Cd$_3$GeHgTe$_6$ [#5] / DFT (r2SCAN) / κ$_{lat}$ along the a axis at 300 K from the phonon Boltzmann equation in r2SCAN: 1.20 W/mK / κ$_{lat}$,b (300 K, BTE, r2SCAN): 0.82 W/mK / c-axis lattice thermal conductivity at 300 K from the Boltzmann transport equation with r2SCAN: 1.21 W/mK / r2SCAN BTE mean free path Λ$_{50}$ at 50% thermal conductivity accumulation at 300 K: 87.2 nm / isotropic average of the lattice thermal conductivity tensor at 300 K without isotopic disorder (phonon Boltzmann equation, r2SCAN meta-GGA): 1.08 W/mK / τ$_{4ph}$⁻¹/τ$_{tot}$⁻¹ for heat-carrying modes (r2SCAN-BTE, T = 300 K): 19.5 %
Hf$_2$Te$_2$W [#139] / r2SCAN+rVV10 / atomic volume: 23.1 Å^3/atom
Rb2FeTiO4 [I-4] / hybrid DFT (HSE06) / highest Γ-point phonon frequency without LO–TO splitting (HSE06): 800 cm⁻¹ / HSE06 I$_{IR}$ of the most intense line: 2950 km/mol per formula unit / volume-normalized sum of all IR mode intensities calculated with HSE06: 43.12 km/mol per Å³ / HSE06 intensity of the strongest IR band as a share of the total IR intensity: 50 % / HSE06 frequency of the most intense IR mode: 669 cm⁻¹
CuGdLaO$_6$Ti [#11] / r2SCAN+U, with HSE06's ε∞ / low-frequency dielectric constant: 34.3
Ti3Ru2OsP3 [Pnma], (120) surface / r2SCAN+rVV10 / WF: 4.24 eV
Re$_3$TiW$_6$ [#166] / DFT (r2SCAN) / formation energy from the elements: -0.15 eV/atom
Bi$_6$GaSb$_3$Sr$_{11}$ [#45] / hybrid DFT (HSE06) / calculated direct band gap: 1.03 eV
O$_4$Rb$_4$Sn [#218] / Boltzmann equation in r2SCAN / average phonon linewidth-to-frequency ratio at 300 K from the Boltzmann transport equation with r2SCAN: 9.80 %
MgO$_6$Pb$_2$W [#205], (100)-oriented surface / DFT (r2SCAN) / ionization potential: 6.13 eV
BeLaO$_6$SiY [#129] / r2SCAN with the gap of HSE06, with independent particles / highest principal refractive index n$_{max}$ (λ → ∞): 2.04 / effective single-oscillator energy: 10.7 eV
BiBrDyNdO$_4$ [#99] / DFT (r2SCAN) / atomic volume: 17.9 Å^3/atom
PbBi4Mg2Ti3O15 [P1] / hybrid DFT (HSE06) / formation energy from the elements: -2.14 eV/atom